First-principles data

| Formula | Space group | System | Functional | Remark | Result |
|---|---|---|---|---|---|
| La4Si3 | I-43d | - | r2SCAN+rVV10 | - | density 5.28 g/cm³; E_hull (compound itself excluded from the hull) -11 meV atom⁻¹; cohesive energy 5.25 eV atom⁻¹; DOS at EF 0.03 per eV per atom |
| Co2Rh3 | R-3m | - | r2SCAN | - | bulk modulus B 237 GPa |
| BeZnGe2As4 | I-42m | Ga on Ge's site | a hydrogen-like model (on r2SCAN's band mass) | a hydrogen-like estimate | acceptor ionization energy 0.02 eV; depth of the deepest CTL from the closest band edge 0.02 eV |
| pectolite (NaCa2Si3O8(OH)) | - | (100)-oriented surface | r2SCAN | - | γ_surf 0.73 J/m2 |
| YMg11Ni | C2/m | (11-1)-oriented surface, no spin | r2SCAN | - | γ_surf 0.78 J/m2 |
| SrCu2Ga3 | P6/mmm | - | r2SCAN | - | net magnetization 0.00 μ_B/atom |
| Pr2AuP3 | Pnma | (100) surface | r2SCAN | perhaps lowered by a distortion | γ_surf 0.93 J/m2 |
| Ba5Ga5Pb | P-6m2 | - | r2SCAN | - | heat of formation -0.60 eV atom⁻¹ |
| Li2TiO2F | P-3m1 | - | r2SCAN | - | elongation of the crystal's equilibrium form 1; flatness of the Wulff polyhedron 1.028; average surface energy of the equilibrium crystal shape 0.80 J/m2; E_f of a 5 nm nanoparticle -2.880 eV atom⁻¹; equilibrium crystal shape (ECS) sphericity Ψ 0.82 |
| AuZnGa | F-43m | - | r2SCAN | - | density 10.01 g/cm³; E_hull (compound itself excluded from the hull) -2 meV atom⁻¹; cohesive energy 2.77 eV atom⁻¹; DOS at EF 0.32 per eV per atom |
| NbCuGa | Amm2 | - | r2SCAN | - | atomic volume 14.4 Å³/atom |
| CoSi3P3 | P21 | (10-1) surface, no spin | r2SCAN | may be polar | γ_surf 1.47 J/m2 |